Simulation summary

Al-site Zn at the [1-10] symmetric tilt Σ3 (112) grain boundary in CsCl-type IrAl, Al substitutional site, 1.3 Å off the boundary plane, 1 solute/0.88 nm² / r²SCAN (remark: not checked against measurements) / energy change on moving the solute from a substitutional site in bulk IrAl to the segregation site -0.04 eV
S in place of Ir at the IrAl(110) / TaN(0001) (WC-type, Ta-terminated) coincidence interface, one solute per 1.14 nm² of interface, lattice-matched at 9:16 surface cells with a 5.9° twist, mismatch strain of -0.4% and -4.2% taken up by TaN / PBEsol (remark: not checked against measurements; an idealized interface, with no sites tried inside the TaN) / min E_seg vs. substitutional solute in bulk IrAl (E_seg < 0: segregation favored) -1.91 eV